DFT results

When Ba3N3Y [Cmc2_1, No. 36] is calculated with r2SCAN, the density is 5.56 g/cm³, the energy above the convex hull of competing phases is 87 meV atom⁻¹ and the cohesive energy Ec is 4.44 eV/atom.
When AuBaInO4 [C2/m, No. 12] is calculated with r2SCAN, the density is 6.84 g/cm³, the energy above the convex hull of competing phases is 97 meV atom⁻¹ and the cohesive energy Ec is 4.34 eV/atom.
We ran r2SCAN on Sc2IrO6 [P42/mnm] and found that its enthalpy of formation is -2.42 eV/atom.
When a (2-1-11) slab of Mn2Te3 [P-31c, No. 163] is calculated with r2SCAN, the surface energy per unit area is 0.36 J/m².
When a (101) slab of BeO8PdW2 [P4_2/m, No. 84] is calculated with r2SCAN (remark: may be polar), the surface energy per unit area is 0.56 J/m².
We ran r²SCAN+U+rVV10 on Fe2SBr2 [Cmcm] and found that its highest magnetic moment on any atom is 3.45 μB, its Js is 0.00 T and its magnetic energy difference ΔE = E_other − EFM (lowest-energy other order) is -72 meV per magnetic atom.
When BPSi2 [I-42d, No. 122] is calculated with HSE06, the calculated Eg^dir is 0.95 eV.
We ran r2SCAN on FeMn2Zn [P4/mmm, No. 123] and found that its shear modulus of elasticity is 76 GPa and its modulus of elasticity is 188 GPa.
We ran r²SCAN+rVV10 on Ag3Bi3NiSc [P3m1, No. 156] and found that its density is 8.81 g/cm³, its energy above the convex hull of competing phases is 246 meV atom⁻¹, its cohesive energy Ec is 3.31 eV/atom and its total DOS at the Fermi energy is 0.46 per eV per atom.
We ran r²SCAN+U on NiCr2ZrO6 [R-3] and found that its net magnetization is 0.00 Bohr magnetons per atom.
We ran r²SCAN+rVV10 on Cu3Se5W [C2, No. 5] and found that its enthalpy of formation is -0.24 eV/atom.
When Bi2CuInO6 [P1, No. 1] is calculated with r²SCAN+rVV10, the highest magnetic moment on any atom is 0.56 μB, the Js is 0.00 T and the magnetic energy difference ΔE = E_other − EFM (lowest-energy other order) is -107 meV per magnetic atom.
When IrMn2Pt [Cmmm, No. 65] is calculated with r2SCAN (remark: the crystal is unstable), the negative of the reaction energy for F2 uptake is 7.95 eV per molecule.
We ran r2SCAN on Ti3Sn [Pm-3n] and found that its density is 5.95 g/cm³, its energy above the convex hull of competing phases is -48 meV atom⁻¹, its cohesive energy Ec is 4.67 eV/atom and its total DOS at the Fermi energy is 0.61 per eV per atom. Experiment gives Ti3Sn (P63/mmc) a density of 6 g/cm³.
We ran r2SCAN on Gd2MgO4 [P-3m1, No. 164] and found that its calculated Eg^dir is 3.70 eV.
We ran r2SCAN on BaO4Zn3 [C222_1, No. 20] and found that its density is 5.27 g/cm³, its energy above the convex hull of competing phases is 71 meV atom⁻¹ and its cohesive energy Ec is 4.11 eV/atom.
When Cu7O6Pd [C2/m, No. 12] is calculated with r²SCAN+U, the highest magnetic moment on any atom is 0.65 μB, the Js is 0.00 T and the magnetic energy difference ΔE = E_other − EFM (lowest-energy other order) is -19.5 meV per magnetic atom.
When NbS5Y2 [P1, No. 1] is calculated with r²SCAN+rVV10, the highest magnetic moment on any atom is 0.53 μB, the Js is 0.00 T and the magnetic energy difference ΔE = E_other − EFM (lowest-energy other order) is -10 meV per magnetic atom.
When O5V4 [I4/m, No. 87] (element: Li) is calculated with the filling of voids (a learned potential's choice of filling), the number of Li atoms inserted per formula unit is 1.
When Ni3CuCd4Zn4 [Amm2] is calculated with r²SCAN+rVV10, the density is 9.13 g/cm³, the energy above the convex hull of competing phases is 77 meV atom⁻¹, the cohesive energy Ec is 2.65 eV/atom and the total DOS at the Fermi energy is 0.35 per eV per atom.
When CaO6Ru2 [Pnma, No. 62] is calculated with r2SCAN, the density is 5.38 g/cm³, the energy above the convex hull of competing phases is -45 meV atom⁻¹ and the cohesive energy Ec is 5.18 eV/atom.
When ordered Mg0.5Cd0.5S [Cmmm, No. 65] is calculated with HSE06, the calculated Eg^dir is 3.31 eV and the calculated band gap in the presence of spin-orbit coupling is 3.30 eV.
We ran r2SCAN on BO6PdTa [P-1, No. 2] and found that its density is 7.20 g/cm³, its energy above the convex hull of competing phases is 44 meV atom⁻¹ and its cohesive energy Ec is 5.98 eV/atom.
When GaReI6 [P6322] is calculated with r²SCAN+rVV10, the atomic volume is 38.6 Å3/atom.
We ran r²SCAN+U on vanadium monoxide [P6_3/mmc, No. 194] and found that its density is 5.57 g/cm³ and its energy above the convex hull of competing phases is 34 meV atom⁻¹. As measured, VO (Fm-3m) has a density of 5.76 g/cm³ (288 to 298 K).
We ran r2SCAN on a (010) slab of B6LiSi [Cmce, No. 64] and found that its E_vac − EF is 4.60 eV.
We ran r²SCAN+rVV10 on LaMoS3 [Pnma] and found that its net magnetization is 0.00 Bohr magnetons per atom.
When CaCo4N4 [I4/m, No. 87] is calculated with r2SCAN, the enthalpy of formation is -0.10 eV/atom.
When P2PdS4 [P2_1/c, No. 14] (no spin) is calculated with r²SCAN+rVV10, the calculated Eg^dir is 0.99 eV.
We ran r2SCAN on Co2Ga3Mn [P4/mmm, No. 123] and found that its net magnetization is 0.00 Bohr magnetons per atom.
When Os12Ir5B17 [P-6m2] is calculated with r2SCAN, the density is 16.05 g/cm³, the energy above the convex hull of competing phases is 36 meV atom⁻¹, the cohesive energy Ec is 7.24 eV/atom and the total DOS at the Fermi energy is 0.32 per eV per atom.
We ran r2SCAN on NbCo2Pt [I4/mmm] and found that its density is 12.16 g/cm³, its energy above the convex hull of competing phases is 119 meV atom⁻¹, its cohesive energy Ec is 5.63 eV/atom and its total DOS at the Fermi energy is 0.53 per eV per atom.